First-principles data

[HSE06] monoclinic Ti4WGe3 [#15], neutral germanium vacancy (VGe) (next to 8 Ti and 2 W), 32-atom cell, from the pure elements (remark: doubtful: it includes the strain energy of another functional's geometry): defect formation enthalpy ΔHf = 4.17 eV
[HSE06] tetragonal Zr2Ti2CrN5 [#139], neutral zirconium vacancy (VZr), 50-atom cell, from the pure elements (remark: doubtful: it includes the strain energy of another functional's geometry): defect formation enthalpy ΔHf = 3.34 eV
[r2SCAN] tetragonal Nb14WZn [#123], neutral antisite tungsten on the niobium sublattice (WNb) (site 2 of 5), 32-atom cell, from the pure elements: defect formation enthalpy ΔHf = 0.08 eV
[r2SCAN+D3(BJ)] tetragonal Ti2Pd9Ge [#123], neutral antisite germanium on the titanium sublattice (GeTi), 48-atom cell, from the pure elements: defect formation enthalpy ΔHf = 0.99 eV
[LAK] γ-TiAl [P4/mmm], neutral Ti-on-Al antisite, 32-atom cell, Al-rich (remark: doubtful: it includes the strain energy of another functional's geometry): defect formation enthalpy ΔHf = 2.26 eV
[r2SCAN] tetragonal NbPt8 [#139], neutral interstitial oxygen (O_i), 27-atom cell, Pt-rich: defect formation enthalpy ΔHf = 1.91 eV
[r2SCAN] orthorhombic MgZn3Si2O8 [#44], neutral zinc vacancy (VZn) (4-fold site), 28-atom cell, from the pure elements: defect formation enthalpy ΔHf = 5.41 eV
[PET-OMat-S (machine-learned potential)] SrCaMgPAs [Cmc21], neutral As vacancy, 60-atom cell, from the pure elements: defect formation enthalpy ΔHf = 3.28 eV
[HSE06] ZrMoN2 [R-3], neutral Mo vacancy (site 2 of 2), 48-atom cell, from the pure elements (remark: doubtful: it includes the strain energy of another functional's geometry): defect formation enthalpy ΔHf = 1.33 eV
[r2SCAN+SOC] tetragonal MgInGaTe4 [#82], neutral antisite indium on the gallium sublattice (InGa), 35-atom cell, from the pure elements (remark: doubtful: it includes the strain energy of another functional's geometry): defect formation enthalpy ΔHf = -0.11 eV
[LDA] VCr2AlB4 [Pmmm], neutral Al vacancy, 32-atom cell, from the pure elements (remark: doubtful: it includes the strain energy of another functional's geometry): defect formation enthalpy ΔHf = 3.56 eV
[r2SCAN+SOC] tetragonal MoNi6Al [#123], neutral antisite molybdenum on the aluminum sublattice (MoAl), 32-atom cell, from the pure elements: defect formation enthalpy ΔHf = 2.90 eV
[PET-MAD-S 1.6 (machine-learned potential)] VW2B2 [P4/mbm], neutral W vacancy, 30-atom cell, from the pure elements: defect formation enthalpy ΔHf = 2.68 eV
[HSE06] hexagonal Zr5BSn3 [#193], neutral zirconium vacancy (VZr) (17-fold site), 36-atom cell, from the pure elements (remark: doubtful: it includes the strain energy of another functional's geometry): defect formation enthalpy ΔHf = 4.86 eV
[r2SCAN-L] tetragonal ordered Mg0.5Zn0.5Pd [#123], neutral antisite palladium on the zinc sublattice (PdZn), 32-atom cell, from the pure elements (remark: doubtful: it includes the strain energy of another functional's geometry): defect formation enthalpy ΔHf = 0.71 eV
[SevenNet-0 (machine-learned potential)] Ga2AlN2As [Pm], neutral N vacancy (site 1 of 4), 24-atom cell, from the pure elements: defect formation enthalpy ΔHf = 1.05 eV
[mBEEF] Nb3Se2, neutral Se vacancy in a sheet, 45-atom cell, Nb-rich (remark: doubtful: it includes the strain energy of another functional's geometry): defect formation enthalpy ΔHf = 0.87 eV
[PBEsol] tetragonal Ba2YAg3Bi4 [#115], neutral antisite bismuth on the silver sublattice (BiAg) (4-fold site), 30-atom cell, from the pure elements: defect formation enthalpy ΔHf = -0.22 eV
[HSE06] tetragonal ordered Zr0.6Ti0.4N [#139], neutral antisite zirconium on the titanium sublattice (ZrTi), 50-atom cell, from the pure elements (remark: doubtful: it includes the strain energy of another functional's geometry): defect formation enthalpy ΔHf = -0.46 eV
[r2SCAN] orthorhombic GeSi13 [#44], neutral silicon vacancy (VSi) (site 5 of 7), 70-atom cell, Ge-rich: defect formation enthalpy ΔHf = 3.80 eV
[PET-OMAD-S (machine-learned potential)] tetragonal Ca2Ag4ZnGa3 [#115], neutral silver vacancy (VAg) (site 3 of 3), 30-atom cell, from the pure elements: defect formation enthalpy ΔHf = 0.62 eV
[r2SCAN] RaMnN3 [Cmcm], neutral Mn interstitial, 30-atom cell, from the pure elements (remark: doubtful: it includes the strain energy of another functional's geometry): defect formation enthalpy ΔHf = 3.10 eV
[rMS-RPBEl] Hf4ZrS9Se [P3m1], neutral Hf vacancy (site 2 of 4), 60-atom cell, from the pure elements (remark: doubtful: it includes the strain energy of another functional's geometry): defect formation enthalpy ΔHf = 5.92 eV
[SevenNet-0 (machine-learned potential)] SiSn [Fmmm], neutral Sn vacancy, 32-atom cell, Sn-rich: defect formation enthalpy ΔHf = 0.69 eV